NaHClBr [Cm] / DFT (r2SCAN) / lattice constant a 7.596 Å / unit-cell parameter b 4.391 Å / cell parameter along the c axis 6.671 Å / mass density 2.251 g/cm3 / average nearest-neighbor distance 1.904 Å / interaxial angle β in the conventional cell 112.5 deg
KAlSe<sub>2</sub> [I-42d] / DFT (r2SCAN) / lattice constant a 7.215 Å / cell parameter along the c axis 8.817 Å / mass density 3.242 g/cm3 / average nearest-neighbor distance 2.611 Å
NbOBr<sub>2</sub>I [C2/m] / r²SCAN+D3(BJ) / lattice constant a 14.03 Å / unit-cell parameter b 3.833 Å / cell parameter along the c axis 12.07 Å / mass density 4.696 g/cm3 / average nearest-neighbor distance 2.331 Å / interaxial angle β in the conventional cell 120.5 deg
AlCu [P6/mmm], +2.4% uniaxial strain along [1-100] / DFT (r2SCAN) / lattice constant a 5.067 Å / mass density 5.000 g/cm3 / average nearest-neighbor distance 2.484 Å / shortest Al nearest-neighbour distance 2.463 Å / maximum first-shell bond length around aluminum 2.533 Å / avg. transverse strain ε<sub>T</sub> -0.698 %; vs experiment: unstrained AlCu (body-centered orthorhombic): density 5.13 g/cm³
Ge7Si3C4 [R3m] / DFT (PBEsol) / lattice constant a 3.449 Å / cell parameter along the c axis 63.03 Å / mass density 4.917 g/cm3 / average nearest-neighbor distance 2.056 Å
AlB<sub>2</sub>P<sub>2</sub>As [Imm2], pressure: 2.5 GPa / hybrid DFT (HSE06) / lattice constant a 3.390 Å / unit-cell parameter b 3.414 Å / cell parameter along the c axis 15.14 Å / mass density 3.515 g/cm3 / average nearest-neighbor distance 2.066 Å / shortest B nearest-neighbour distance 2.007 Å
Nb<sub>3</sub>Se<sub>2</sub>Te<sub>4</sub> [P3m1], pressure: 2 GPa / r²SCAN+rVV10 / lattice constant a 3.566 Å / cell parameter along the c axis 20.37 Å / mass density 7.011 g/cm3 / average nearest-neighbor distance 2.720 Å / shortest Te nearest-neighbour distance 2.771 Å / maximum first-shell bond length around tellurium 2.778 Å
Ta2W [I4/mmm] / DFT (r2SCAN) / lattice constant a 3.247 Å / cell parameter along the c axis 9.837 Å / mass density 17.47 g/cm3 / average nearest-neighbor distance 2.787 Å
LuCo2 [I41/amd] / DFT (PBEsol) (remark: doubtful) / lattice constant a 4.916 Å / cell parameter along the c axis 6.942 Å / mass density 11.59 g/cm3 / average nearest-neighbor distance 2.597 Å
RuCoNiAl<sub>3</sub> [P4mm], -1% biaxial strain parallel to (110) / DFT (r2SCAN) / lattice constant a 2.922 Å / cell parameter along the c axis 8.425 Å / mass density 6.920 g/cm3 / average nearest-neighbor distance 2.472 Å / shortest Ni nearest-neighbour distance 2.464 Å / maximum first-shell bond length around nickel 2.922 Å
CaLaNi2Si4 [Amm2], +1% biaxial strain in the (100) plane / DFT (r2SCAN) / lattice constant a 3.984 Å / unit-cell parameter b 4.199 Å / cell parameter along the c axis 16.85 Å / mass density 4.814 g/cm3 / average nearest-neighbor distance 2.521 Å / shortest Si nearest-neighbour distance 2.297 Å
HfCuIn [P6<sub>3</sub>mc] / DFT (r2SCAN) / lattice constant a 4.392 Å / cell parameter along the c axis 6.666 Å / mass density 10.64 g/cm3 / average nearest-neighbor distance 2.666 Å
Cu3AgIn [Cm], at 5 GPa / DFT (r2SCAN) / lattice constant a 7.944 Å / unit-cell parameter b 4.053 Å / cell parameter along the c axis 5.534 Å / mass density 9.788 g/cm3 / average nearest-neighbor distance 2.556 Å / shortest Cu nearest-neighbour distance 2.498 Å
Ta<sub>2</sub>CN [P3m1] / DFT (r2SCAN) / lattice constant a 3.252 Å / cell parameter along the c axis 5.886 Å / mass density 11.95 g/cm3 / average nearest-neighbor distance 2.036 Å
PbSi3CGe3 [Amm2], +1.5% biaxial strain in the (010) plane / DFT (r2SCAN) / lattice constant a 3.734 Å / unit-cell parameter b 8.197 Å / cell parameter along the c axis 10.24 Å / mass density 5.522 g/cm3 / average nearest-neighbor distance 2.252 Å / shortest Si nearest-neighbour distance 1.947 Å
InBiOTe [Cmme], pressure: 1.5 GPa / DFT (r2SCAN) / lattice constant a 5.733 Å / unit-cell parameter b 5.695 Å / cell parameter along the c axis 11.71 Å / mass density 8.118 g/cm3 / average nearest-neighbor distance 2.676 Å / average nearest-neighbor distance at the 6-coordinate In site 2.956 Å